DFT results

DFT (r2SCAN) run on C15 ErPt₂, Zr_Er, 1 out of 8 (remark: not the ground state; doubtful) finished: substitution energy = 1.42 eV
HSE12s run on FeCo₃Ni₂ (space group No. 12), (100)-oriented surface, 10.4 Å thick layer (remark: doubtful: the run may have ended in a false, metastable or unconverged electronic or spin state) finished: magnetic moment = 1.92 Bohr magnetons per atom
hybrid DFT (HSE06) run on HfWTi₃C₅ (space group No. 160), Ti_W×, 40 atoms/cell finished: electronic DOS in a window of about ±0.4 eV centered on the Fermi energy = 0.171 states/eV per atom
PET-MAD-S 1.6 (machine-learned potential) run on PdAuCuSn₄ (space group No. 10) finished: vt (polycrystal) = 1.668 km/s, Debye temperature from elastic constants = 200.2 K
DFT-PBEsol run on Cu₂NiAsS₄ (space group No. 121), Mg_Ni, 1 out of 4 finished: substitution energy = -1.69 eV
hybrid DFT (HSE06) run on Ga₄AlN₂AsP₂ (space group No. 6) finished: calculated VBM–CBM gap = 0.00 eV
MACE-MPA-0 (machine-learned potential) run on Mg₂Zr₂Zn (space group No. 139) finished: Voigt–Reuss–Hill shear modulus = 29.95 GPa, Hill-averaged Young's modulus = 77.08 GPa, c11 = 93.61 GPa, c12 = 36.29 GPa, c13 = 52.74 GPa, c33 = 72.32 GPa
DFT (r2SCAN) run on MnFe₂Ni (space group No. 139), (100)-oriented surface, 3.5 Å thick layer finished: calculated VBM–CBM gap = 0.00 eV
hybrid DFT (HSE06) run on Ba₂Ag₂SeTeF₂ (space group No. 99), Bi_Se, 1 out of 4 finished: calculated width of the largest electronic gap close to EF = 1.517 eV, calculated energy separation between the highest filled and lowest empty states = 0.000 eV, largest local magnetic moment (spin contribution) = 0.245 μ_B
hybrid DFT (HSE06) run on Ni₂Sn (space group No. 194), (112̄0)-oriented surface, 8.5 Å thick layer finished: electronic DOS in a window of about ±0.2 eV centered on the Fermi energy = 0.447 states/eV per atom
hybrid DFT (HSE06) run on 3R-LaCuO₂, Al_Cu, 1 out of 8 finished: calculated width of the largest electronic gap close to EF = 2.135 eV, calculated energy separation between the highest filled and lowest empty states = 2.135 eV
DFT-PBEsol run on Sc₃Sb₂Te, (010) surface slab, thickness ≈ 12 Å, indexed as {110} in the underlying cubic cell, Bi substituted for the outermost Sb finished: calculated VBM–CBM gap = 0.00 eV
DFT-PBEsol run on VRh₃ (space group No. 221) finished: E_f = -0.40 eV per atom
PET-OMat-S (machine-learned potential) run on Ta₈Pd (space group No. 139) finished: E_f = -0.09 eV per atom
DFT (r2SCAN) run on Ca₅Au₄Ge (space group No. 123), (110)-oriented surface, 5.0 Å thick layer (remark: doubtful) finished: electronic DOS in a window of about ±0.2 eV centered on the Fermi energy = 0.531 states/eV per atom
r2SCAN+rVV10 run on CoNi₂Al₄ (space group No. 166) finished: average volume per atom = 12.7 Å^3/atom